crystal	space group	functional	magnetic moment [μB/atom]
Sr<sub>3</sub>Co<sub>2</sub>O<sub>4</sub>Cl<sub>2</sub>	I4/mmm	r2SCAN	0.00
K<sub>6</sub>MgO<sub>4</sub>	P6<sub>3</sub>mc	HSE06	0.00